Calculated properties

[a mean-field microkinetic model on optB88-vdW//rev-vdW-DF2 (worse than guessing on published processes)] thermal ALD of Cu on Cu(111) from Cu(hfac)(cod), then O2, then H2, doses: 10 Pa for 2 s then 100 Pa for 10 s then 100 Pa for 10 s, with 5 s purges, cod: 1,5-cyclooctadiene, hfac: hexafluoroacetylacetonate (remark: this model missed its lab check; the precursor already loosens a ligand as it lands; the model has no sink for the precursor's carbon, so any that stays limits growth; saturation is unsure, as dense layers rebuild the surface; no growth of Cu, with solid C favoured; that may be false, as this functional puts deposition too far uphill): net GPC (Cu, 100 °C) = 0.00 atoms/nm²